First-principles data

DFT-LDA gives trigonal Al2 Co3 Cu1 (P3m1) (6 GPa) a computed energy band gap of 0.00 eV. HSE gives monoclinic As2 Ba1 O6 (C2/c) (-0.75% uniaxial deformation along [001]) a computed energy band gap of 5.06 eV.